Relaxed structures from a DFT study of Cd on Ga's site at the threading edge (a-type) dislocation in GaN (P63mc)

They can include metastable forms and reference structures, such as a clean host or a free molecule. Learned potentials proposed many of the starting structures, and made any amorphous part.

The defect in the dipole's cell (CdGa339N340, net moment 1 μB), relaxed in r2SCAN:
680
Lattice="27.1075 0 -0.0001 1.6682 27.6389 -0.0003 0 0 10.3674" pbc="T T T"
Ga 22.847 0.246 0
Ga 16.111 0.298 0.001
Ga 12.714 0.484 -0.001
Ga 5.941 0.695 -0.001
Ga 9.312 0.669 -0.001
Ga 7.633 3.456 -0.001
Ga 14.931 8.545 -0.001
Ga 19.621 11.155 -0.001
Ga 16.009 25.349 -0.001
Ga 26.278 25.287 -0.001
Ga 21.163 19.209 0.11
N 18.024 8.424 1.947
N 21.158 8.378 1.947
N 24.298 8.428 1.946
N 14.927 8.562 1.946
N 27.406 8.573 1.944
N 3.321 8.798 1.936
N 11.91 8.778 1.939
N 6.135 9.196 1.888
N 9.094 9.176 1.891
N 19.625 11.17 1.939
N 22.694 11.168 1.938
N 16.584 11.303 1.94
N 25.74 11.301 1.939
N 1.627 11.534 1.937
N 13.595 11.527 1.939
N 4.561 11.83 1.922
N 10.666 11.818 1.924
N 7.617 11.944 1.918
N 21.158 13.911 1.928
N 18.143 14.026 1.932
N 24.178 14.014 1.931
N 15.175 14.282 1.939
N 27.149 14.276 1.937
N 3.02 14.523 1.934
N 12.201 14.522 1.935
N 6.071 14.661 1.932
N 9.158 14.66 1.932
N 19.675 16.704 1.915
N 22.644 16.687 1.913
N 16.754 17.03 1.938
N 25.566 17.011 1.936
N 1.454 17.242 1.937
N 13.762 17.253 1.939
N 4.513 17.384 1.939
N 7.613 17.434 1.939
N 10.71 17.39 1.94
N 21.166 19.457 1.91
N 18.439 19.773 1.933
N 23.878 19.75 1.931
N 26.881 19.946 1.935
N 15.433 19.972 1.937
N 2.878 20.086 1.942
N 12.338 20.106 1.944
N 6.03 20.166 1.945
N 9.194 20.173 1.945
N 19.481 0.173 1.965
N 22.843 0.209 1.967
N 16.116 0.263 1.969
N 26.239 0.348 1.962
N 2.539 0.521 1.963
N 12.716 0.453 1.967
N 9.313 0.647 1.97
N 5.941 0.672 1.969
N 17.838 2.919 1.962
N 21.155 2.89 1.961
N 14.493 3.037 1.964
N 24.488 2.951 1.961
N 0.754 3.087 1.961
N 11.092 3.237 1.969
N 4.17 3.274 1.967
N 7.633 3.447 1.982
N 19.527 5.624 1.956
N 22.788 5.631 1.955
N 16.262 5.697 1.958
N 26.071 5.718 1.957
N 2.289 5.878 1.961
N 12.958 5.851 1.964
N 9.555 6.124 1.975
N 5.705 6.152 1.973
N 17.56 22.537 1.971
N 24.728 22.5 1.97
N 14.181 22.747 1.959
N 28.124 22.697 1.956
N 4.331 22.833 1.954
N 7.613 22.893 1.954
N 10.886 22.865 1.956
N 19.438 25.112 1.979
N 22.845 25.087 1.978
N 16.006 25.317 1.965
N 26.283 25.251 1.963
N 2.577 25.427 1.959
N 12.62 25.51 1.963
N 5.944 25.565 1.961
N 9.279 25.598 1.962
N 21.139 22.286 2.23
Ga 19.49 2.019 2.591
Ga 16.145 2.109 2.592
Ga 22.829 2.052 2.591
Ga 26.2 2.183 2.592
Ga 12.758 2.297 2.594
Ga 2.496 2.359 2.594
Ga 5.926 2.531 2.597
Ga 9.333 2.506 2.598
Ga 21.158 4.729 2.59
Ga 17.878 4.758 2.591
Ga 24.447 4.788 2.59
Ga 0.663 4.919 2.591
Ga 14.576 4.875 2.592
Ga 4.057 5.109 2.595
Ga 11.201 5.075 2.597
Ga 7.642 5.311 2.635
Ga 16.428 7.533 2.593
Ga 19.576 7.461 2.592
Ga 22.743 7.467 2.591
Ga 25.901 7.551 2.592
Ga 1.903 7.698 2.592
Ga 13.329 7.675 2.594
Ga 4.912 7.909 2.592
Ga 10.317 7.887 2.594
Ga 21.159 10.207 2.591
Ga 18.067 10.256 2.592
Ga 24.255 10.26 2.591
Ga 15.019 10.4 2.592
Ga 27.311 10.409 2.591
Ga 3.198 10.637 2.587
Ga 12.028 10.621 2.588
Ga 6.114 10.984 2.587
Ga 9.113 10.97 2.588
Ga 19.621 12.988 2.589
Ga 22.695 12.986 2.589
Ga 16.587 13.133 2.589
Ga 25.737 13.13 2.588
Ga 1.609 13.376 2.586
Ga 13.612 13.373 2.587
Ga 4.58 13.641 2.588
Ga 10.644 13.632 2.589
Ga 7.614 13.743 2.589
Ga 21.155 15.71 2.585
Ga 18.125 15.841 2.585
Ga 24.194 15.827 2.585
Ga 15.185 16.128 2.587
Ga 27.138 16.119 2.586
Ga 3.023 16.351 2.588
Ga 12.197 16.352 2.589
Ga 6.075 16.48 2.589
Ga 9.151 16.48 2.589
Ga 19.709 18.504 2.572
Ga 22.611 18.482 2.571
Ga 16.858 18.878 2.587
Ga 25.457 18.855 2.585
Ga 1.368 19.078 2.586
Ga 13.843 19.091 2.588
Ga 4.474 19.215 2.587
Ga 10.748 19.221 2.588
Ga 7.613 19.263 2.588
Ga 19.245 21.517 2.603
Ga 23.035 21.487 2.605
Ga 15.804 21.788 2.578
Ga 26.492 21.756 2.576
Ga 2.711 21.913 2.583
Ga 12.5 21.937 2.585
Ga 5.986 21.998 2.586
Ga 9.241 22.006 2.586
Ga 21.139 24.176 2.618
Ga 24.601 24.336 2.581
Ga 17.679 24.376 2.581
Ga 28.023 24.527 2.585
Ga 14.272 24.584 2.586
Ga 4.288 24.668 2.587
Ga 7.617 24.731 2.588
Ga 10.93 24.703 2.588
Ga 22.831 26.945 2.589
Ga 19.456 26.972 2.589
Ga 26.235 27.088 2.59
Ga 16.05 27.16 2.591
Ga 2.537 27.261 2.59
Ga 5.933 27.408 2.591
Ga 9.29 27.446 2.591
Ga 12.649 27.356 2.591
Ga 7.609 8.454 2.717
N 21.159 4.749 4.548
N 17.88 4.777 4.549
N 24.446 4.809 4.547
N 0.658 4.944 4.549
N 16.435 7.532 4.538
N 19.578 7.465 4.539
N 22.742 7.472 4.538
N 25.894 7.552 4.536
N 1.885 7.689 4.531
N 13.345 7.664 4.534
N 4.879 7.885 4.521
N 10.348 7.863 4.524
N 7.607 8.161 4.51
N 18.062 10.247 4.533
N 21.159 10.203 4.533
N 24.259 10.252 4.532
N 15.011 10.383 4.533
N 27.318 10.393 4.531
N 3.207 10.618 4.527
N 12.018 10.6 4.529
N 6.129 10.942 4.504
N 9.097 10.926 4.506
N 19.615 12.976 4.526
N 22.701 12.975 4.525
N 16.572 13.114 4.528
N 25.752 13.111 4.526
N 13.595 13.349 4.53
N 1.625 13.354 4.529
N 4.596 13.618 4.521
N 10.628 13.608 4.522
N 7.614 13.722 4.518
N 21.155 15.694 4.513
N 18.109 15.819 4.517
N 24.209 15.806 4.515
N 15.174 16.104 4.53
N 27.149 16.096 4.528
N 3.033 16.332 4.529
N 12.187 16.331 4.53
N 6.079 16.466 4.528
N 9.147 16.465 4.529
N 22.634 18.441 4.478
N 19.683 18.464 4.481
N 25.46 18.829 4.522
N 16.856 18.852 4.525
N 1.37 19.062 4.534
N 13.842 19.074 4.535
N 4.476 19.207 4.536
N 10.747 19.212 4.537
N 7.614 19.258 4.536
N 15.791 21.789 4.549
N 26.504 21.759 4.547
N 2.712 21.921 4.546
N 12.499 21.941 4.547
N 5.987 22.006 4.545
N 9.242 22.013 4.546
N 19.49 2.047 4.556
N 16.142 2.139 4.556
N 22.832 2.083 4.554
N 26.203 2.218 4.552
N 12.753 2.33 4.559
N 2.498 2.394 4.557
N 9.329 2.531 4.568
N 5.928 2.556 4.567
N 14.579 4.897 4.552
N 4.052 5.138 4.559
N 11.203 5.102 4.561
N 7.637 5.325 4.594
N 19.172 21.516 4.591
N 23.113 21.481 4.59
N 21.134 24.234 4.61
N 17.665 24.413 4.554
N 24.612 24.374 4.553
N 14.266 24.608 4.553
N 28.028 24.557 4.551
N 4.291 24.692 4.55
N 10.928 24.722 4.552
N 7.618 24.75 4.551
N 19.449 27.01 4.56
N 22.835 26.982 4.56
N 26.241 27.126 4.555
N 16.042 27.196 4.558
N 2.541 27.297 4.554
N 5.937 27.437 4.557
N 12.643 27.385 4.558
N 9.289 27.47 4.558
Ga 19.48 0.195 5.186
Ga 22.842 0.237 5.183
Ga 16.115 0.291 5.184
Ga 26.239 0.382 5.183
Ga 12.715 0.483 5.183
Ga 2.54 0.554 5.182
Ga 5.941 0.694 5.183
Ga 9.312 0.668 5.183
Ga 17.839 2.937 5.182
Ga 21.155 2.909 5.182
Ga 24.487 2.975 5.181
Ga 0.751 3.116 5.18
Ga 14.494 3.061 5.181
Ga 4.17 3.306 5.181
Ga 11.092 3.266 5.181
Ga 7.633 3.456 5.183
Ga 19.529 5.631 5.18
Ga 22.787 5.64 5.179
Ga 16.267 5.703 5.179
Ga 26.066 5.728 5.177
Ga 2.282 5.888 5.172
Ga 12.966 5.857 5.174
Ga 9.553 6.143 5.171
Ga 5.707 6.175 5.17
Ga 18.025 8.415 5.182
Ga 21.159 8.373 5.181
Ga 24.297 8.421 5.181
Ga 14.931 8.545 5.183
Ga 27.402 8.558 5.181
Ga 3.312 8.776 5.179
Ga 11.918 8.754 5.181
Ga 6.164 9.141 5.16
Ga 9.061 9.12 5.162
Ga 19.621 11.155 5.183
Ga 22.698 11.155 5.183
Ga 16.574 11.283 5.182
Ga 25.75 11.283 5.181
Ga 1.637 11.512 5.178
Ga 13.585 11.504 5.179
Ga 4.58 11.803 5.175
Ga 10.645 11.789 5.176
Ga 7.617 11.92 5.174
Ga 21.158 13.892 5.183
Ga 18.128 14.003 5.182
Ga 24.193 13.993 5.182
Ga 15.157 14.259 5.179
Ga 27.167 14.254 5.178
Ga 3.038 14.503 5.179
Ga 12.183 14.5 5.18
Ga 6.078 14.646 5.179
Ga 9.15 14.645 5.179
Ga 19.66 16.67 5.183
Ga 22.658 16.654 5.182
Ga 16.74 17.012 5.178
Ga 25.579 16.994 5.177
Ga 1.464 17.225 5.181
Ga 13.752 17.235 5.182
Ga 4.518 17.375 5.181
Ga 7.613 17.427 5.181
Ga 10.704 17.379 5.182
Ga 23.872 19.732 5.171
Ga 18.444 19.755 5.175
Ga 26.874 19.942 5.18
Ga 15.439 19.966 5.181
Ga 2.874 20.087 5.181
Ga 12.341 20.105 5.182
Ga 6.03 20.17 5.181
Ga 9.195 20.176 5.182
Ga 21.112 22.361 5.238
Ga 24.737 22.537 5.178
Ga 17.545 22.574 5.181
Ga 28.12 22.723 5.178
Ga 14.184 22.767 5.179
Ga 4.33 22.853 5.18
Ga 7.614 22.909 5.18
Ga 10.889 22.881 5.18
Ga 22.853 25.123 5.196
Ga 19.425 25.151 5.196
Ga 16.007 25.349 5.184
Ga 26.279 25.285 5.183
Ga 2.576 25.46 5.182
Ga 12.62 25.534 5.182
Ga 5.945 25.59 5.181
Ga 9.28 25.619 5.182
Ga 21.166 19.202 5.306
N 22.845 0.212 7.148
N 16.113 0.267 7.15
N 26.241 0.35 7.146
N 2.54 0.522 7.147
N 12.714 0.455 7.15
N 17.838 2.919 7.146
N 21.155 2.891 7.144
N 14.492 3.039 7.147
N 24.489 2.952 7.144
N 0.754 3.087 7.145
N 19.527 5.625 7.139
N 22.788 5.632 7.139
N 16.262 5.697 7.142
N 26.071 5.718 7.14
N 2.29 5.878 7.145
N 12.957 5.851 7.147
N 18.024 8.424 7.131
N 21.158 8.379 7.13
N 24.298 8.429 7.13
N 14.927 8.562 7.13
N 27.406 8.573 7.128
N 3.321 8.798 7.119
N 11.909 8.778 7.122
N 6.135 9.196 7.071
N 9.094 9.176 7.075
N 19.625 11.171 7.122
N 22.694 11.169 7.122
N 16.585 11.303 7.124
N 25.74 11.301 7.122
N 1.627 11.533 7.121
N 13.595 11.527 7.122
N 4.561 11.83 7.106
N 10.665 11.818 7.108
N 7.617 11.943 7.102
N 21.158 13.914 7.112
N 18.143 14.027 7.116
N 24.178 14.016 7.115
N 15.174 14.281 7.122
N 27.15 14.274 7.12
N 3.021 14.523 7.117
N 12.201 14.521 7.119
N 6.071 14.66 7.115
N 9.158 14.66 7.116
N 19.675 16.71 7.101
N 22.644 16.693 7.099
N 16.75 17.028 7.118
N 25.57 17.008 7.116
N 1.456 17.241 7.121
N 13.76 17.252 7.123
N 4.514 17.384 7.122
N 7.613 17.434 7.123
N 10.709 17.39 7.123
N 21.167 19.47 7.1
N 23.901 19.728 7.094
N 18.418 19.755 7.098
N 26.89 19.946 7.12
N 15.424 19.973 7.122
N 2.882 20.086 7.125
N 12.334 20.107 7.127
N 6.031 20.166 7.128
N 9.192 20.174 7.129
N 24.766 22.514 7.135
N 17.521 22.552 7.137
N 14.172 22.749 7.138
N 28.133 22.7 7.136
N 4.334 22.834 7.137
N 7.613 22.893 7.138
N 10.884 22.866 7.138
N 15.999 25.321 7.149
N 26.289 25.254 7.147
N 2.579 25.429 7.143
N 12.617 25.512 7.146
N 5.945 25.565 7.144
N 9.279 25.599 7.146
N 19.481 0.171 7.153
N 9.312 0.648 7.154
N 5.941 0.673 7.153
N 11.091 3.238 7.152
N 4.17 3.274 7.151
N 7.633 3.448 7.165
N 9.555 6.124 7.159
N 5.705 6.152 7.157
N 21.12 22.33 7.206
N 19.412 25.126 7.155
N 22.868 25.096 7.155
Ga 19.49 2.02 7.776
Ga 16.143 2.112 7.777
Ga 22.831 2.054 7.775
Ga 26.201 2.184 7.775
Ga 12.757 2.299 7.778
Ga 2.496 2.36 7.777
Ga 5.926 2.531 7.781
Ga 9.333 2.507 7.781
Ga 21.158 4.729 7.774
Ga 17.878 4.759 7.775
Ga 24.448 4.789 7.774
Ga 0.663 4.919 7.774
Ga 14.575 4.877 7.775
Ga 4.057 5.11 7.779
Ga 11.201 5.076 7.781
Ga 7.642 5.311 7.819
Ga 16.428 7.533 7.777
Ga 19.576 7.461 7.776
Ga 22.743 7.468 7.775
Ga 25.901 7.552 7.775
Ga 1.903 7.698 7.776
Ga 13.329 7.675 7.777
Ga 4.912 7.909 7.775
Ga 10.317 7.887 7.777
Ga 21.159 10.208 7.775
Ga 18.067 10.256 7.776
Ga 24.255 10.26 7.775
Ga 15.019 10.4 7.775
Ga 27.311 10.409 7.774
Ga 3.198 10.636 7.771
Ga 12.028 10.621 7.772
Ga 6.114 10.984 7.77
Ga 9.113 10.97 7.771
Ga 19.622 12.99 7.773
Ga 22.694 12.988 7.773
Ga 16.587 13.134 7.773
Ga 25.737 13.13 7.772
Ga 1.61 13.375 7.77
Ga 13.611 13.371 7.771
Ga 4.581 13.641 7.772
Ga 10.644 13.632 7.773
Ga 7.614 13.743 7.772
Ga 21.155 15.715 7.768
Ga 18.125 15.844 7.768
Ga 24.194 15.829 7.768
Ga 15.182 16.125 7.77
Ga 27.141 16.116 7.769
Ga 3.024 16.35 7.772
Ga 12.196 16.351 7.773
Ga 6.075 16.48 7.773
Ga 9.151 16.48 7.773
Ga 19.707 18.516 7.757
Ga 22.612 18.493 7.756
Ga 25.471 18.847 7.77
Ga 16.846 18.872 7.771
Ga 1.375 19.077 7.771
Ga 13.837 19.09 7.772
Ga 4.477 19.214 7.771
Ga 10.745 19.221 7.772
Ga 7.613 19.263 7.771
Ga 19.137 21.504 7.757
Ga 23.157 21.464 7.755
Ga 15.782 21.789 7.767
Ga 26.515 21.756 7.765
Ga 2.716 21.913 7.767
Ga 12.494 21.937 7.768
Ga 5.987 21.998 7.769
Ga 9.24 22.007 7.77
Ga 21.134 24.219 7.783
Ga 24.613 24.342 7.777
Ga 17.665 24.384 7.777
Ga 28.028 24.529 7.771
Ga 14.267 24.586 7.772
Ga 4.289 24.669 7.771
Ga 7.617 24.731 7.772
Ga 10.929 24.704 7.772
Ga 19.448 26.979 7.783
Ga 22.838 26.951 7.782
Ga 26.238 27.091 7.774
Ga 16.047 27.164 7.775
Ga 2.538 27.263 7.774
Ga 5.933 27.409 7.774
Ga 9.289 27.447 7.775
Ga 12.648 27.358 7.775
Ga 7.609 8.453 7.9
N 16.137 2.147 9.74
N 19.49 2.054 9.739
N 22.838 2.091 9.738
N 26.204 2.219 9.736
N 12.751 2.332 9.743
N 2.499 2.395 9.741
N 17.879 4.779 9.733
N 21.159 4.751 9.732
N 24.448 4.813 9.731
N 0.659 4.944 9.733
N 14.578 4.899 9.735
N 4.053 5.138 9.743
N 11.202 5.103 9.745
N 16.435 7.532 9.722
N 19.578 7.465 9.723
N 22.742 7.473 9.722
N 25.894 7.553 9.72
N 1.885 7.689 9.715
N 13.345 7.665 9.717
N 4.879 7.885 9.704
N 10.348 7.862 9.708
N 7.607 8.161 9.694
N 18.062 10.246 9.717
N 21.159 10.203 9.716
N 24.26 10.252 9.716
N 15.01 10.382 9.716
N 27.319 10.393 9.715
N 3.208 10.617 9.71
N 12.017 10.6 9.713
N 6.129 10.942 9.688
N 9.097 10.926 9.69
N 19.615 12.976 9.709
N 22.701 12.975 9.709
N 16.571 13.112 9.711
N 25.752 13.11 9.71
N 13.593 13.346 9.714
N 1.627 13.352 9.712
N 4.596 13.617 9.705
N 10.627 13.607 9.706
N 7.614 13.721 9.702
N 21.154 15.693 9.696
N 18.107 15.817 9.701
N 24.21 15.804 9.699
N 15.167 16.096 9.713
N 27.155 16.088 9.712
N 3.036 16.331 9.713
N 12.184 16.33 9.714
N 6.079 16.465 9.712
N 9.146 16.464 9.712
N 22.639 18.444 9.665
N 19.675 18.465 9.668
N 16.831 18.829 9.71
N 25.483 18.808 9.708
N 1.379 19.059 9.717
N 13.832 19.071 9.719
N 4.479 19.206 9.72
N 10.743 19.211 9.72
N 7.613 19.257 9.72
N 23.293 21.421 9.692
N 18.99 21.453 9.694
N 15.759 21.79 9.737
N 26.535 21.761 9.734
N 2.721 21.922 9.73
N 12.489 21.941 9.731
N 5.989 22.007 9.729
N 9.239 22.013 9.729
N 17.663 24.415 9.747
N 21.136 24.386 9.711
N 24.613 24.376 9.745
N 14.263 24.61 9.738
N 28.031 24.559 9.735
N 4.292 24.693 9.734
N 10.927 24.723 9.736
N 7.618 24.751 9.735
N 19.433 27.035 9.749
N 22.852 27.009 9.748
N 26.244 27.13 9.739
N 16.039 27.199 9.742
N 2.543 27.299 9.737
N 5.937 27.438 9.74
N 12.642 27.386 9.742
N 9.288 27.471 9.742
N 9.328 2.532 9.752
N 5.928 2.556 9.751
N 7.637 5.325 9.778
Ga 6.165 9.141 10.343
Ga 9.061 9.12 10.345
Cd 21.143 22.213 10.327
Ga 19.48 0.199 10.363
Ga 26.24 0.383 10.366
Ga 2.541 0.555 10.366
Ga 17.837 2.939 10.365
Ga 21.156 2.911 10.364
Ga 24.489 2.978 10.364
Ga 0.752 3.116 10.364
Ga 14.492 3.064 10.365
Ga 4.17 3.306 10.364
Ga 11.091 3.267 10.365
Ga 19.529 5.632 10.363
Ga 22.788 5.641 10.363
Ga 16.267 5.704 10.362
Ga 26.067 5.729 10.361
Ga 2.282 5.888 10.356
Ga 12.965 5.858 10.358
Ga 9.553 6.143 10.355
Ga 5.707 6.175 10.354
Ga 18.024 8.415 10.366
Ga 21.159 8.373 10.365
Ga 24.298 8.421 10.365
Ga 27.402 8.558 10.365
Ga 3.312 8.776 10.363
Ga 11.917 8.755 10.365
Ga 22.698 11.155 10.366
Ga 16.574 11.282 10.366
Ga 25.751 11.282 10.365
Ga 1.638 11.51 10.362
Ga 13.584 11.502 10.363
Ga 4.581 11.802 10.359
Ga 10.645 11.789 10.36
Ga 7.617 11.92 10.358
Ga 21.158 13.892 10.366
Ga 18.127 14.002 10.365
Ga 24.193 13.992 10.365
Ga 27.169 14.25 10.362
Ga 15.155 14.254 10.363
Ga 3.038 14.502 10.363
Ga 12.182 14.499 10.364
Ga 6.078 14.646 10.363
Ga 9.15 14.645 10.363
Ga 19.659 16.67 10.363
Ga 22.658 16.655 10.363
Ga 16.731 17 10.364
Ga 25.587 16.983 10.363
Ga 1.466 17.224 10.364
Ga 13.749 17.233 10.365
Ga 4.52 17.375 10.365
Ga 7.613 17.427 10.365
Ga 10.703 17.379 10.366
Ga 18.409 19.739 10.358
Ga 23.904 19.714 10.358
Ga 26.884 19.94 10.361
Ga 15.428 19.964 10.362
Ga 2.879 20.088 10.365
Ga 12.336 20.105 10.366
Ga 6.031 20.17 10.365
Ga 9.193 20.176 10.365
Ga 24.761 22.53 10.365
Ga 17.526 22.564 10.365
Ga 28.132 22.725 10.364
Ga 14.172 22.769 10.365
Ga 4.334 22.854 10.364
Ga 7.614 22.91 10.364
Ga 10.885 22.881 10.365
Ga 22.829 25.136 10.366
Ga 19.451 25.159 10.366
Ga 2.577 25.461 10.365
Ga 12.62 25.536 10.366
Ga 5.945 25.59 10.365
Ga 9.28 25.62 10.366
